According to WC, Nb2AlN in P63/mmc, No. 194 (+2.4% biaxial strain in the (10-10) plane) has a density of electronic states g(E) within roughly 0.2 eV on either side of the Fermi level of 0.297 states/eV per atom.
According to PBEsol, LiTlTiF6 in P312, No. 149 (-1.5% biaxial strain in the (0001) plane) has an atomic volume of 15.4 Å³/atom.
At the HSE06+D3 level, AsCl5 in C2/m shows a calculated minimum direct band gap of 2.316 eV.
According to optB88-vdW, C6F4Br2 in P21/c, No. 14 (on the lattice of C6F4I2) has a calculated energy band gap of 3.26 eV.
According to MACE-MPA-0 (machine-learned potential), Ti10Mn8FeCo in I4/mmm, No. 139 has an atomic volume of 13.2 Å³/atom.
At the WC level, AgPtAu6 in I4/mmm (+2.25% biaxial strain in the (110) plane) (remark: doubtful) shows a density of electronic states g(E) within roughly 0.2 eV on either side of the Fermi level of 0.307 states/eV per atom.
According to rSCAN, a free-standing 2D crystal of MoSeTe (remark: doubtful) has an ionisation energy of 5.01 eV.
At the PBEsol level, KNaCu2S2 in Pnnm, No. 58 (remark: doubtful: it relaxed to a cell whose proportions differ from the given one's by over 8%) shows a formation enthalpy of -0.68 eV atom⁻¹.
At the PBEsol level, Ni3Ag3Sn2 in P4mm, No. 99 (-2.4% biaxial strain in the (001) plane) shows a density of electronic states g(E) within roughly 0.2 eV on either side of the Fermi level of 0.605 states/eV per atom and an avg. in-plane stress (+ = tension) of -1.973 GPa.
At the optB88-vdW level, NiCo3Ge3Si in R3 shows a density of electronic states g(E) within roughly 0.2 eV on either side of the Fermi level of 0.436 states/eV per atom.
At the HSE06 level, PuSn3 in Pm-3m, No. 221 (remark: not the ground state) shows a density of electronic states g(E) within roughly 0.2 eV on either side of the Fermi level of 0.752 states/eV per atom, a spin polarisation of the electronic states near the Fermi level of 41.32 % and a maximum site-projected spin moment of 5.182 μB.
According to sX-LDA, YSiGe in P63/mmc, No. 194 (remark: doubtful) has a density of electronic states g(E) within roughly 0.2 eV on either side of the Fermi level of 0.512 states/eV per atom.
According to r2SCAN-L, CoRu2Cu in P4/mmm has a density of electronic states g(E) within roughly 0.2 eV on either side of the Fermi level of 1.250 states/eV per atom, an average vF of 3.159 10⁵ m/s, a spin polarisation of the electronic states near the Fermi level of -9.15 % and a maximum site-projected spin moment of 0.886 μB.
At the PET-OMat-S (machine-learned potential) level, LaCe2Fe3Ge9 in Fmm2, No. 42 (+1% biaxial strain in the (001) plane) shows an atomic volume of 18.8 Å³/atom.
According to rev-vdW-DF2, In3Se2S in P3m1, No. 156 (at 6 GPa) has an atomic volume of 25.0 Å³/atom.
At the r2SCAN level, Zr2Ta3Cr in R-3m, No. 166 (+2.4% uniaxial strain along [1-100], other dimensions held) shows a spectral reflectance at 589 nm of 58.52 %, a refractive index at a wavelength of 589 nm of 3.769, an optical extinction coefficient at a wavelength of 589 nm of 3.688, a refractive index at a wavelength of 193 nm of 1.469 and an optical extinction coefficient at a wavelength of 193 nm of 2.591.
According to r2SCAN, GdSCl in P4/nmm has a maximum site-projected spin moment of 6.767 μB.
At the r2SCAN level, W2Fe6SiGe3 in I4mm, No. 107 (+2.4% biaxial strain in the (001) plane, other dimensions held) shows an average nearest-neighbor distance of 2.468 Å, a min. Ge–1NN distance of 2.413 Å and a largest Ge–ligand distance in the first coordination shell of 2.507 Å.
At the HSE06+D3 level, C8H14O6Te2 in P-1, No. 2 shows a calculated energy band gap of 5.01 eV.
At the SCAN level, Al6Si5 in R-3c, No. 167 (at 20 GPa) shows a conduction-band effective mass of 0.21 m₀.
At the r2SCAN level, table salt in R3m, No. 160 (+3% biaxial strain in the (11-20) plane, other dimensions held) (remark: doubtful) shows a directionally averaged hole effective mass (harmonic mean) of 2.521 m₀.
At the r2SCAN level, Sr3ZrTi2O9 in Cmmm, No. 65 (at 6 GPa) shows a directionally averaged hole effective mass (harmonic mean) of 1.327 m₀.
According to r2SCAN, In2AlSb3 in I4/mmm, No. 139 (+1.5% uniaxial strain along [110]) has an atomic volume of 26.9 Å³/atom.
According to HSE06, Ca3YNP2 in Immm, No. 71 has a calculated minimum direct band gap of 1.656 eV.
According to r2SCAN+D3(BJ), CuOCl in Pna21 has a formation enthalpy of -0.49 eV atom⁻¹.
At the r2SCAN level, Sn4HgSeTe4 in I4mm, No. 107 (+4.5% shear strain between [110] and [001]) shows an average nearest-neighbor distance of 2.992 Å, a min. Te–1NN distance of 3.074 Å and a largest Te–ligand distance in the first coordination shell of 3.480 Å.
According to r2SCAN, Pd4CdAg2 in Immm, No. 71 has a density of electronic states g(E) within roughly 0.2 eV on either side of the Fermi level of 0.526 states/eV per atom.
According to vdW-DF-cx, Zr4Co3NiSi4 in Pm, No. 6 (+2.25% shear strain between [010] and [001]) has a density of electronic states g(E) within roughly 0.4 eV on either side of the Fermi level of 0.698 states/eV per atom.
According to LDA, BaBiO3 in Pm-3m (at 16 GPa) has a spectral reflectance at 589 nm of 0.930 %, a refractive index at a wavelength of 589 nm of 1.196, an optical extinction coefficient at a wavelength of 589 nm of 0.081, a refractive index at a wavelength of 193 nm of 2.347 and an optical extinction coefficient at a wavelength of 193 nm of 0.977.
At the PBEsol level, BaSrHgSn in F-43m, No. 216 shows a formation enthalpy of -0.67 eV atom⁻¹.
At the MACE-MPA-0 (machine-learned potential) level, Ga2Al4AsSb5 in Pmm2, No. 25 shows a Debye temperature from elastic wave velocities of 261.9 K.
According to PET-OMAD-S (machine-learned potential), In4AlP3As2 in Imm2, No. 44 has a minimum optical phonon frequency ω_min at the Γ point (imaginary modes negative) of 46.24 cm⁻¹.